Computed values

Ag5Sr2Zn5 [P6mm] by DFT-PBE => formation energy -0.2 eV/atom